Calculated properties

| Compound | Space group | Case | Functional | Remark | Result |
|---|---|---|---|---|---|
| tantalum disilicide | P6$_{2}$22 | vacancy-mediated Rh diffusion, on Si's site, paired with a vacancy of Si | optB86b-vdW on r²SCAN geometries | the same calculation in r2SCAN missed its lab check | Q at fixed vacancy concentration 0.61 eV |
| amorphous In-Ga mixed oxide with a molar In-to-Ga ratio of 3:1 | - | O atom (bonded to 3 In and 1 Ga; 2.65 Å from the defect) at interstitial H (charge -1; as a hydroxyl; nearest metals In at 2.4 Å, In at 2.6 Å, In at 2.8 Å, In at 2.8 Å and In at 3.5 Å) | HSE06 on r²SCAN geometries | such values missed their lab check; a learned potential made the glass; it may ionize in a larger cell; metals trap two of the electrons, and in HSE06 such forms are almost never as stable as charge +1; includes a lasting rearrangement of the glass | ¹⁷O NMR quadrupolar coupling parameter C_Q 2.62 MHz |
| a-In–Ga–Zn–O with cation ratio In:Ga:Zn = 2:3:1 | - | 12 Zn atoms, defect-free, quenched sample 8 | r2SCAN meta-GGA | not checked against measurements; a learned potential made the glass | mean initial-state Zn 1s BE shift of the 10 atoms with 4 O nearest neighbors (vs. the overall Zn mean) -0.01 eV |
| TiO$_{2}$:W,N (rutile, 1 W_Ti + 2 N_O in 16 f.u.) | - | lowest arrangement found, stress-free, space group Fmm2, the ideal rutile cell's axes a ≤ b | GGA-PBEsol | not checked against measurements; the cell is polar, so this may be a frozen ferroelectric's response; undoped rutile TiO2 comes out much too soft; includes local shifts around the defects | polarization P from ionic displacements and formal charges 19.4 μC/cm2 |
| β-Si$_{3}$N$_{4}$(0001) covered with NH$_{2}$ (6.0 nm⁻²) and NH (6.0 nm⁻²) | - | band of the rock of CH3 bonded to Si (the lower in wavenumber of 2 such; one mode per cell) at the reacting site after the step N-H* + SiMe3(NMe2) → N-SiMe2(NMe2)* + CH4, 1.5 nm² cell | rev-vdW-DF2 | not checked against measurements; the product may have lower forms | surface-normal component of the infrared intensity per cell 0.0 km/mol |
| amorphous InGaZnO4 (cooled at 3 K/ps) | - | O atom (bonded to 1 In, 1 Ga and 1 Zn; to 1 In, 1 Ga and 2 Zn without the defect; 3.72 Å from the defect) at an O vacancy (charge +2; the missing O was bonded to 1 In, 1 Ga and 1 Zn; nearest metals In at 2.1 Å, Ga at 2.4 Å, Zn at 2.7 Å, Ga at 3.6 Å and Ga at 3.7 Å) | r2SCAN meta-GGA | such values missed their lab check; a learned potential made the glass; includes a lasting rearrangement of the glass | ¹⁷O NMR quadrupolar coupling parameter C_Q 4.26 MHz; quadrupolar asymmetry parameter η$_{Q}$ 0.71 |
| HfSiO4 | I41/amd | F on O's site next to Ti on Hf's site, charge 0, spin 1/2, about Cs symmetry, nucleus: Ti with 7 O at 2.01 to 2.33 Å, part of the defect and with the most spin | HSE06 hybrid DFT | transition-metal guests' couplings missed their lab check; much of the isotropic part may be the PAW potential's error; the orbital term is left out, and may be large | isotropic part of the ⁴⁷Ti hyperfine tensor 46.3 MHz |
| α-quartz germanium(IV) oxide | P3$_{1}$21 | Al on the Ge site, net spin 1 μB at charge 0 and 0 μB at charge -1 | HISS | such values missed their lab check | vertical emission energy for radiative electron capture at charge state 0 3.15 eV; vertical excitation energy from the defect level to the CBM, initial charge state -1 6.05 eV; vertical optical emission energy, defect to valence band, charge -1 before capture 0.86 eV; vertical absorption energy for exciting a valence band electron to the defect at charge 0 3.76 eV |
| wurtzite gallium mononitride | P6$_{3}$mc | Fe–Li defect pair ($\mathrm{Fe_{Ga}}$–$\mathrm{Li_{i}}$), charge 0, spin 2, about Cs symmetry, nucleus: Li with 3 N at 1.89 to 1.98 Å, 1 Fe at 2.33 Å and 5 Ga at 2.34 to 2.45 Å, part of the defect, 2.33 Å from the atom with the most spin | r²SCAN on HSE06 geometries | - | isotropic HFCC of ⁷Li -0.89 MHz; anisotropic ⁷Li hyperfine constant b (A∥ = a + 2b) 1.98 MHz; C$_{Q}$(⁷Li) -0.28 MHz; Voronoi spin population of the atom -0.003 electrons |
| polar Pca2_1 HfO$_{2}$(001) slab between the (110) faces of two molybdenum electrodes shorted together | - | 8 cation planes thick, bcc Mo strained to fit the film, abrupt single-domain model, polarization counted from cubic fluorite, with 1 O removed for each outermost cation at its top interface, polarized away from the top interface | RPBE on r²SCAN+rVV10 geometries | the same calculation in HSE06 missed its lab check | φ$_{Bn}$ at the interface where P points from the electrode into the film 1.52 eV; electron SBH at the interface on the head side of the polarization vector 2.22 eV; depth of the valence-band maximum below the electrode Fermi level (P away from the interface) 3.08 eV; hole barrier height for polarization directed toward the interface 2.38 eV |
| gaseous C18H45B3N6 (SMILES CC(C)N(B1NB(N(C(C)C)C(C)C)NB(N(C(C)C)C(C)C)N1)C(C)C) | - | from the crystal with space group Cc, 2 formula units per primitive cell | rev-vdW-DF2 | - | dipole moment 0.09 D; lowest ω$_{harm}$ 17 1/cm; d$_{avg}$(B–N) 1.445 angstrom |
| gas-phase ion-pair formation e⁻ + V(NtBu)F3 → V(NtBu)F2⁺ + F⁻ + e⁻ | - | - | B2GP-PLYP-D3(BJ)//ωB97X-D3(BJ) | not checked against measurements | thermodynamic energy threshold E$_{thr}$ at 0 K 10.38 eV |
| bare Cu(111) | - | surface Cu atom (bonded to H and 9 Cu, and to Sb of the adsorbate; 0.1 Å above the adsorbate-free surface's top heavy atom; one of 2 alike) beside reacted SbH3 (split into H2Sb (on Cu) and H (on Cu)), coverage 1.14 per nm² | RPBE ΔSCF on r²SCAN+rVV10 geometries | its lab check passed, but had no case like this; other products may be lower | Cu 2p3/2 core-level binding energy (CLBE, Fermi-level reference, aligned to one measured peak) 932.99 eV; Cu 2p3/2 binding energy shift relative to the substrate peak 0.18 eV |
| amorphous In-Zn mixed oxide with a molar In-to-Zn ratio of 1:5 | - | O atom (neighbours Zn at 2.03 Å (which has 4 O), In at 2.15 Å (5 O), In at 2.21 Å (5 O), In at 2.28 Å (6 O); 2.7 Å from the defect) at an O vacancy (charge 0; the missing O was bonded to 1 In and 3 Zn; nearest metals Zn at 1.7 Å, Zn at 1.8 Å, Zn at 2.1 Å, In at 2.2 Å and Zn at 2.9 Å), 1 eV broadening, energy scale calibrated to ZnO's measured peak | r²SCAN with half a core hole | not checked against measurements; a learned potential made the glass; it may ionize in a larger cell | σ$_{peak}$ (O K-edge absorption, 1st of 3 peaks) 1.14 Mb; cross section at the 2nd of 3 maxima in the O K-edge NEXAFS 0.92 Mb; O K-edge absorption cross section at the 3rd of 3 peaks 0.60 Mb |
| H_i in a-In-Zn-O (In:Zn = 2:1) | - | 168-atom sample no. 1, Fermi level at the conduction band minimum, against ½H2 | HSE06 hybrid DFT | a learned potential made the glass; the activation energy is too high, to judge by measurements | sum of the lowest formation energy and the long-range migration barrier, charge +1 -0.16 eV |
| amorphous Ga-Zn mixed oxide with a molar Ga-to-Zn ratio of 2:1 | - | Ga atom (bonded to 5 O; 2.48 Å from the defect) at an O vacancy holding two H (charge +2; as one H on metal and a hydroxyl; the missing O was bonded to 2 Ga and 1 Zn; nearest metals Zn at 1.7 Å, Ga at 1.8 Å, Ga at 3.1 Å, Ga at 3.3 Å and Ga at 3.3 Å) | r2SCAN meta-GGA | not checked against measurements; a learned potential made the glass; includes a lasting rearrangement of the glass; without the cell's charged background, about 0.2 eV higher per unit of positive charge; with the core hole its sign may differ | Ga 1s binding energy shift in the initial-state approximation, relative to the Ga mean in the pristine film 0.91 eV; initial-state Ga 1s core-level shift (CLS) from the same atom's binding energy in the pristine structure 0.46 eV |
| the aqueous equilibrium [Sr(H3SiO4)(H2O)6]⁺ + H2O ⇌ [Sr(H3SiO4)(OH)(H2O)6] + H⁺ | - | ligand, in any protonation state: silicate | LC-ωPBE-D3(BJ)/SMD//B3LYP-D4 with no outer waters and a literature proton hydration energy | the same calculation in ωB97M-V/SMD missed its lab check; the method's mean absolute error on like measurements is 4.1 log units | ionisation constant pKa at 25 °C 17.9 |
| (0001) surface of α-quartz SiO$_{2}$ bearing 9.7 geminal silanols per nm² | - | band of the rock of CH3 bonded to Si (the 3rd highest in wavenumber of 3 such; one mode per cell) at the reacting site after the step O-H* + SiMe3(NMe2) → O-SiMe3* + HNMe2, 1.4 nm² cell | r²SCAN+rVV10 | such values missed their lab check in r2SCAN+rVV10; the product may have lower forms | harmonic vibrational wavenumber ν̃ 667 1/cm; harmonic wavenumber after deuteration (H → D) 502 1/cm |
| pristine (100) facet of MgO | - | one impact of a neutral 15 eV Ar atom, incident along the normal, on a line that passes 1.09 Å from O at the top and 1.11 Å from Mg at the top, slab at 0 K | r²SCAN molecular dynamics | not checked against measurements; one trajectory, not a mean | final number of broken substrate bonds 0.00 |
| 2H-molybdenum(IV) selenide | - | interstitial Fe atom | HSE06 hybrid DFT | - | shortest Fe–Se bond length, q = +2 2.55 angstrom; shortest Fe–Se bond length, q = +1 2.29 angstrom; shortest Fe–Se bond length, q = 0 2.30 angstrom; shortest Fe–Se bond length, q = -1 2.31 angstrom |
| HF-mediated Si–O bond scission in the SiO$_{2}$ model cluster SiF$_{3}$-OSiH$_{3}$ in water | - | 4 further explicit waters, etchant at 1 mol/L, associative path | DLPNO-CCSD(T)/CBS//B3LYP-D4 plus ωB97M-V/SMD solvation | this method missed its lab check | effective activation Gibbs energy at 25 °C (maximum rise above the lowest preceding minimum, reactants included) 30.0 kJ/mol; common logarithm of the transition-state theory (TST) rate per bond per second in 1 molar etchant at 25 °C 7.5 |
| heavily zinc-doped silicon (Fd-3m, 3.12% of sites substituted, 1.5×10²¹ cm⁻³) | - | periodic array of neutral dopants, at the undoped r2SCAN lattice, no spin-orbit coupling | r2SCAN meta-GGA | not checked against measurements | E$_{VBM}$ − E$_{F}$ (pristine host, rigid bands, equal hole concentration) 0.601 eV; density of states at the Fermi energy for a rigid-band model of the pristine host with equal hole density 8.7e+21 per eV per cm³ |
| reaction SiH$_{3}$Cl* → SiH$_{2}$Cl* + H* on Ni-terminated δ-Ni$_{2}$Si(100) (axes b < a < c) precovered with 5.7 Cl per nm² | - | 1.05 nm² cell | optB88-vdW//rev-vdW-DF2 | the same calculation in rev-vdW-DF2 missed its lab check on clean surfaces' barriers; the layer rearranges into a higher form than its reference, and a lower one may exist; the barrier may be too high, as the path starts above the reactants' lowest state | energy barrier for the surface reaction from the adsorbed initial state 0.38 eV |
| wurtzite aluminium nitride | - | Li–O defect pair ($\mathrm{Li_{Al}}$–$\mathrm{O_{N}}$), charge +1, spin 1, about Cs symmetry, nucleus: Al with 4 N at 1.87 to 1.92 Å, 1.92 Å from the atom with the most spin, mean of 2 alike | HSE06 hybrid DFT | - | ²⁷Al C$_{Q}$ 6.25 MHz; electric field gradient asymmetry parameter 0.14; Voronoi spin population of the atom 0.002 electrons; integrated s spin density inside the atomic PAW sphere -0.003 electrons; p-orbital spin population in the atom's PAW sphere -0.003 electrons; d-orbital spin population in the atom's PAW sphere 0.004 electrons |
| near-interface N dangling bond back-bonded to two Ga and one Al for Si$_{3}$N$_{4}$ on polar Al$_{0.25}$Ga$_{0.75}$N faces | - | 1.1 Å into the Al0.25Ga0.75N from interface 2, the N face, (000-1), of Al0.25Ga0.75N against Si3N4 | HSE06 hybrid DFT | one site in one model; this method failed its lab check on Si and SiC | (0/-1) charge transition level above the VBM of Al$_{0.25}$Ga$_{0.75}$N 1.59 eV |
| a (001) superlattice of anatase TiO2 and SnO2 | - | 2 and 1 cation planes in turn, stress-free, space group I41/amd, the ideal anatase cell's axes a ≤ b, single domain at 0 K and fixed strain | r²SCAN+rVV10 with PBEsol's Born charges and ε∞ | this method missed its lab check | directionally averaged static relative permittivity ε$_{r}$ 45.1; static dielectric constant along the stacking direction 16.4; static dielectric tensor component ε$_{aa}$ 59.4; static κ along the b axis 59.4; total (ionic + electronic) dielectric constant in the c direction 16.4 |
| hydrogenated amorphous carbon (a-C:H) with 36% H (modelled as C96H54) | - | reaction C-C + HBr → C-Br + H-C of one molecule with one C-C bond, at one 1.55 Å bond picked for a low product, with the attacked C bonded to 1 H and 2 C, and the leaving C to 1 H and 3 C at angles of 103°, 114° and 117° to the bond | r²SCAN+rVV10 | the glass is a bond-switching model | calculated gamma-point energy gap of the simulation cell before exposure to the molecule 2.04 eV |
| α-aluminum(III) oxide | R$\bar{3}$c | C–Mg defect pair ($\mathrm{C_{Al}}$–$\mathrm{Mg_{Al}}$), charge +3, C1 symmetry, local vibrational mode: the highest of 3, mainly a stretch of O-C | RPBE at r²SCAN's lattice | its lab check passed, but had no case like this; the ground state's spin is unsure | ω$_{harm}$ 1429 1/cm |
| orthorhombic Sb2Se3 | Pnma | Sn on Se's site, on the 4c site with 3 Sb neighbours at a mean 2.87 Å | HSE06 hybrid DFT | a charge may not be stable; a lower state may be missing | (0/2-) defect level above the top of the valence band 1.17 eV; (0/2-) defect level below the bottom of the conduction band 0.27 eV |
| CoSi | P213 | interstitial S, under 1 bar each of H2S and H2, if no compound forms | r²SCAN+rVV10 on rescaled r²SCAN geometries | not checked against measurements; the small cell strains the interstitial, raising its energy | log10 of the sulfur solubility (atoms per host atom) at 100 °C -98.9; log10 of the sulfur solubility (atoms per host atom) at 400 °C -56.1; log10 of the sulfur solubility (atoms per host atom) at 800 °C -36.0 |
| supported Sn_4 cluster on bare NiAl(110) | - | lowest flat-lying form | r²SCAN+rVV10 | - | shortest intracluster Sn–Sn distance 3.15 angstrom; d$_{min}$(Ni_surf) 2.62 angstrom; cluster charge by Bader (QTAIM) partitioning 0.27 e; net spin magnetization of the cluster by Hirshfeld partitioning 0.0 μB; E$_{adh}$, frozen free-cluster reference (positive = bound) 9.95 eV |
| diamond cubic elemental silicon | Fd$\bar{3}$m | Se–F defect pair ($\mathrm{Se_{Si}}$–$\mathrm{F_{i}}$), net spin 0 μB at charge +1 and 1 μB at charge 0 | r2SCAN meta-GGA | it has rearranged away from the named sites; depends on the cell's size; this method missed its lab check | (+/0) defect level above the top of the valence band 0.73 eV; donor ionization energy (+/0) 0.05 eV |